Q: What does PET-MAD scaled to r²SCAN, in a cluster expansion on structures that the potential relaxed and DFT didn't give for Hf4TaN4 [I4/m] (pair: Hf Ta) (remark: or higher)?
A: The temperature of complete disorder from a cluster expansion fitted to a machine-learned potential and scaled to DFT is 4000 K.